First-principles data

r²SCAN on HSE06 geometries gives Zr_Al-N_O in alpha-aluminium oxide [No. 167] (q = +1, S = 1/2, approximately C1 symmetry) a net spin on all the Al atoms of 0.00 electrons, a net spin on all the N atoms of 0.80 electrons, a net spin on all the O atoms of 0.18 electrons and a net spin on all the Zr atoms of 0.01 electrons.
DD-PBE0 on HSE06 geometries predicts that Mg on Al's site next to Zn on Al's site in wurtzite AlN [P63mc] (charge 0, spin 1, about Cs symmetry) has a net spin on all the Al atoms of 0.00 electrons, a net spin on all the Mg atoms of 0.01 electrons, a net spin on all the N atoms of 1.89 electrons and a net spin on all the Zn atoms of 0.10 electrons.